First-principles data

Within r2SCAN ΔSCF on HSE06 geometries, an Al atom (bonded to 4 O at 1.74 to 1.85 Å; 3.2 Å from the defect's centre; 1.0 Å into the amorphous Al2O3 from the interface) at an O vacancy with added H (charge +3; 0.4 Å into the amorphous InGaZnO4 from the interface) in a stack of amorphous Al2O3 on amorphous InGaZnO4 (remark: atoms' shifts narrowly missed their lab check; one small model of the interface; includes a wider rearrangement of the stack; an unsure alignment; atoms move off their sites; the passivant doesn't stay bonded at the defect; the frozen core made Al's shifts 12% off in test molecules) is found to have a ΔE_B(Al 2p) referenced to the average line position inside the a-Al2O3 layer without the defect of 1.38 eV.

Within HSE06 ΔSCF, an Al atom (bonded to 5 O at 1.78 to 1.89 Å; 1.7 Å from the defect's centre; 4.2 Å into the amorphous Al2O3 from the interface at the Ga face (0001) of Al0.25Ga0.75N) at an O vacancy (charge +2; 2.7 Å into the amorphous Al2O3 from the interface at the Ga face (0001) of Al0.25Ga0.75N) in a stack of Al2O3 on Al0.25Ga0.75N(0001) (remark: atoms' shifts narrowly missed their lab check; one small model of the interface; the glass has partly ordered; the frozen core made Al's shifts 12% off in test molecules; includes this model's interface dipole) is found to have an Al 2p binding energy shift referenced to the average in the interior of defect-free Al0.25Ga0.75N of 2.10 eV.

Within r2SCAN ΔSCF on HSE06 geometries, an Al atom (bonded to 3 O at 1.78 to 1.80 Å and 1 Al at 2.70 Å; 1.5 Å from the defect's centre; 5.6 Å into the amorphous Al2O3 from the interface) at an O vacancy (charge 0; 4.2 Å into the amorphous Al2O3 from the interface) in a stack of bilayer of a-HfO2 on top of a-Al2O3 (remark: atoms' shifts narrowly missed their lab check; one small model of the interface; the frozen core made Al's shifts 12% off in test molecules) is found to have a ΔE_B(Al 2p) referenced to the average line position inside the a-Al2O3 layer without the defect of -1.15 eV.

An Al atom (bonded to 1 O at 1.86 Å and 6 Ti at 2.73 to 3.18 Å; 2.8 Å from the defect's centre; in the electrode's outer plane) at Si on Ti's site (in the electrode's outer plane) in a stack of metal-insulator-metal stack (monoclinic HfO2(001), Ti3AlC(001) electrodes) was studied in r2SCAN ΔSCF (remark: atoms' shifts narrowly missed their lab check; one small model of the interface; atoms move off their sites; the stack's own moments are left out; the frozen core made Al's shifts 12% off in test molecules), where its ΔE_B(Al 2p) relative to the electrode-interior average without the defect equals 0.97 eV.

The F–Al complex (F(O)–Al(Y)) in C-type yttrium sesquioxide (charge -1, on the Y site with 6 O at 2.25 to 2.33 Å, atom: Al with 3 O at 1.82 to 1.86 Å and 3 Y at 2.96 to 3.02 Å, part of the defect) was studied in PBEsol ΔSCF on r2SCAN geometries (remark: such values missed their lab check, which had only other elements), where its Al 2p core-level binding energy shift relative to substitutional Al on the Y site in charge state 0 equals -1.51 eV.

An Al atom (bonded to 5 O at 1.84 to 1.98 Å; 3.0 Å from the defect's centre; 1.7 Å into the amorphous Al2O3 from the interface at the Si face (0001) of 4H-SiC) at interstitial H (charge +1; 1.2 Å into the amorphous Al2O3 from the interface at the Si face (0001) of 4H-SiC) in a stack of Al2O3 on 4H-SiC(0001) was studied in r2SCAN ΔSCF on HSE06 geometries (remark: atoms' shifts narrowly missed their lab check; one small model of the interface; the frozen core made Al's shifts 12% off in test molecules), where its XPS binding-energy shift of Al 2p from the same atom's defect-free value equals 0.19 eV.

Within PBEsol ΔSCF on r2SCAN geometries, the Ge–Al complex (Ge(La)–Al(La)) in A-lanthanum sesquioxide (charge -1, atom: Al with 4 O at 1.77 to 1.83 Å, part of the defect) (remark: such values missed their lab check, which had only other elements) is found to have an Al 2p core-level binding energy shift relative to substitutional Al on the La site in charge state 0 of -0.18 eV.

Within r2SCAN ΔSCF, Al on Ge's site next to Sb on Ge's site in diamond-cubic Ge (space group Fd-3m) (at the measured lattice, charge 0, atom: Al with 3 Ge at 2.43 Å and 1 Sb at 2.63 Å, part of the defect) (remark: such values missed their lab check, which had only other elements; one k-point can split like atoms by about 0.3 eV) is found to have an Al 2p core-level binding energy shift relative to substitutional Al on the Ge site in charge state -1 of 0.45 eV, an Al 2p initial-state CLS vs. Al_Ge (q = -1) of 0.44 eV and a final-state screening term in ΔE_B(Al 2p) relative to Al_Ge(q = -1) of 0.01 eV.

Within HSE06 ΔSCF, an Al atom (bonded to 3 N at 1.81 to 1.82 Å; 2.4 Å from the defect's centre; 5.7 Å into the Al0.25Ga0.75N from the interface at the metal face (0001) of Al0.25Ga0.75N) at an N vacancy (charge +3; 5.8 Å into the Al0.25Ga0.75N from the interface at the N face (000-1) of Al0.25Ga0.75N) in a stack of slab of Al0.25Ga0.75N with Si3N4-covered polar faces (remark: atoms' shifts narrowly missed their lab check; one small model of the interface; the frozen core made Al's shifts 12% off in test molecules) is found to have a XPS binding-energy shift of Al 2p from the same atom's defect-free value of 1.90 eV.

An Al atom (bonded to 4 O at 1.74 to 1.80 Å; 2.5 Å from the defect's centre; 1.6 Å into the amorphous Al2O3 from the interface at the N face (000-1) of GaN) at an N vacancy (charge +3; 0.9 Å into the GaN from the interface at the N face (000-1) of GaN) in a stack of Al2O3 on GaN(0001) was studied in r2SCAN ΔSCF on HSE06 geometries (remark: atoms' shifts narrowly missed their lab check; one small model of the interface; the glass has partly ordered; the frozen core made Al's shifts 12% off in test molecules), where its XPS binding-energy shift of Al 2p from the same atom's defect-free value equals 1.31 eV.

An Al atom (bonded to 5 O at 1.82 to 2.11 Å and 1 N at 2.00 Å; bonded to the added O; 2.0 Å into the amorphous Al2O3 from the electrode's outer plane) at interstitial O (1.9 Å into the amorphous Al2O3 from the electrode's outer plane) in a stack of metal-insulator-metal stack (amorphous Al2O3, TiN(001) electrodes) was studied in LAK ΔSCF on r2SCAN geometries (remark: atoms' shifts narrowly missed their lab check; one small model of the interface; the stack has a lower, rebuilt form; includes a wider rearrangement of the stack; the shift's zero is unsure by a few tenths of an eV; the frozen core made Al's shifts 12% off in test molecules), where its Al 2p CLS vs. the mean BE 3–5.5 Å from the metal in defect-free a-Al2O3 equals -0.76 eV.

Within PBEsol ΔSCF on HSE06 geometries, an Al atom (bonded to 4 O at 1.75 to 1.94 Å and 1 Al at 2.67 Å; 2.7 Å from the defect's centre; 5.3 Å into the amorphous Al2O3 from the interface) at an O vacancy (charge -2; 5.2 Å into the amorphous Al2O3 from the interface) in a stack of bilayer of a-Al2O3 on top of a-SiO2 (remark: atoms' shifts narrowly missed their lab check; one small model of the interface; the frozen core made Al's shifts 12% off in test molecules) is found to have a XPS binding-energy shift of Al 2p from the same atom's defect-free value of -2.00 eV, a contribution of initial-state effects to the aluminum 2p XPS shift compared with the same atom without the defect of -1.29 eV and a core-hole screening contribution to the Al 2p shift with respect to the same atom in the absence of the defect of -0.71 eV.